Crystal, Symmetry, Case, Theory, Remark, Result
CdSnPSb, Cc, "Ag substituting for Cd, 10% Ag", r2SCAN, -, calculated energy of the lowest unoccupied state relative to the highest occupied state 0.000 eV
Mn2CoNi12, C2/m, -, vdW-DF2, -, volume 12.0 Å³ per atom
NiCdF4, -, "(010) thin film, ~10 Å slab cut parallel to {110} of the tetragonal parent structure, with Cl occupying the outermost F sites", HSE06, -, ionisation energy 7.32 eV
Ti8C5, R-3m, "Si substituting for C (site 3 of 3), 1 in 10", HSE06, -, energy of substitution 4.10 eV
tetragonal ZnNiRhHf, "I-4m2, #119", -, PBEsol, -, N(E) within ~0.2 eV of EF 0.345 states/eV per atom; mean Fermi speed 5.759 10⁵ m/s; polycrystalline shear modulus in the Voigt-Reuss-Hill approximation 63.12 GPa; isotropic Young's modulus in the Voigt–Reuss–Hill (VRH) scheme 170.1 GPa; second-order elastic constant C11 225.0 GPa; second-order elastic constant C12 156.2 GPa
trigonal RhLiCs2Cl6, "P-3m1, #164", "Br on the Cl site (BrCl), on 1 of 18 sublattice sites", HSE06, -, calculated largest spacing between adjacent energy levels near the Fermi level 3.506 eV; calculated energy of the lowest unoccupied state relative to the highest occupied state 3.506 eV
tetragonal CuCo, "P4/nmm, #129", -, MEAM (force field), -, bulk modulus B 152 GPa
tetragonal Ni4LaSi2, "I4/mcm, #140", -, r²SCAN+rVV10, -, calculated band gap 0.00 eV
orthorhombic PtTi(001) surface, "Pnma, #62", 8.2-Å-thick slab, PET-OMAD-S (machine-learned potential), -, specific surface energy 2.09 J m⁻²
tetragonal MoLu2O6, "I-42m, #121", "Y on the Lu site (YLu), on 1 of 8 sublattice sites", DD-r²SCANH, -, calculated largest spacing between adjacent energy levels near the Fermi level 6.069 eV; calculated energy of the lowest unoccupied state relative to the highest occupied state 6.069 eV
rhombohedral AuPdPt2Ba6, "R3, #146", "neutral Pd interstitial (Pd_i), 30 atoms per supercell", r2SCAN, -, displacement d_max of the most displaced host atom 0.178 angstrom
orthorhombic W3TaTi2N6, "Pmm2, #25", -, PBEsol+DMFT, -, largest persistent d-electron local moment in the paramagnet 0.057 μ_B; max. instantaneous d moment 1.432 μ_B
hexagonal ordered SrZnGe0.5Sn0.5(11-20) surface, "P-6m2, #187", 8.9-Å-thick slab, LDA, -, conduction band minimum below the vacuum level 3.48 eV
orthorhombic Fe2CuS3(010) surface, "Pnma, #62", 4.8-Å-thick slab, PBEsol, -, specific surface energy 0.88 J m⁻²
cubic GaNa3H6, "Fm-3m, #225", -, SG4, -, bulk modulus B 31 GPa
trigonal AlInScN3, "P3m1, #156", "neutral Al vacancy defect (VAl) (site 1 of 2), vs. pure elements, 36 atoms/cell", LDA, doubtful: it includes the strain energy of another functional's geometry, defect formation energy 8.79 eV